Computed values

Compound, Space group, System, Theory, Calculated band gap [eV]
Ca₃SeC₃, Cmmm, "+1.5% uniaxial deformation along [010], cell otherwise fixed", GGA-PBEsol, 0.34